DFT results

Formula	Space group	System	Theory	Remark	Result
Ge3C	P-3m1	on the lattice of Si3C	r²SCAN	-	lowest optical-branch frequency at the BZ center (negative for an imaginary mode) 21.25 cm-1
Mn4Zn3GaPb4	#38	-	PET-OMat-S (machine-learned potential)	not the ground state	lowest optical-branch frequency at the BZ center (negative for an imaginary mode) 32.53 cm-1
Ga5N3As2	#160	-	PET-OMat-S (machine-learned potential)	-	lowest optical-branch frequency at the BZ center (negative for an imaginary mode) 63.18 cm-1
RuCuAl	#129	-	PET-MAD-S 1.6 (machine-learned potential)	-	lowest optical-branch frequency at the BZ center (negative for an imaginary mode) 123.3 cm-1
Hf2NiSi2	#71	on the lattice of Hf2PdSi2	r²SCAN	-	lowest optical-branch frequency at the BZ center (negative for an imaginary mode) 113.8 cm-1
MgHfZn	#107	-	PET-OMat-S (machine-learned potential)	-	lowest optical-branch frequency at the BZ center (negative for an imaginary mode) 128.6 cm-1
Zn3Cd3SeTe5	#156	-	PET-MAD-S 1.6 (machine-learned potential)	-	lowest optical-branch frequency at the BZ center (negative for an imaginary mode) 20.94 cm-1; directionally averaged lattice thermal conductivity κ_L at 300 K 2.954 W/m·K; lattice thermal conductivity κ_⊥ (normal to c) at 300 K 2.990 W/m·K; κ_ph ∥ c at 300 K 2.883 W/m·K; orientation-averaged phonon thermal conductivity at 300 K for isotopically pure material 2.997 W/m·K
SnTaS3Se	#156	-	rVV10	-	lowest optical-branch frequency at the BZ center (negative for an imaginary mode) 24.65 cm-1
Pt4Sn	#87	-	HSE06	-	lowest optical-branch frequency at the BZ center (negative for an imaginary mode) 85.50 cm-1
Ta3Nb2Zn	P4/mmm	-	SevenNet-l3i5 (machine-learned potential)	-	lowest optical-branch frequency at the BZ center (negative for an imaginary mode) 62.00 cm-1
Ca2Ga2In	Immm	-	PET-MAD-S 1.6 (machine-learned potential)	-	lowest optical-branch frequency at the BZ center (negative for an imaginary mode) 70.99 cm-1
CoAg2Cu	#123	-	HSE12s	doubtful	lowest optical-branch frequency at the BZ center (negative for an imaginary mode) 82.23 cm-1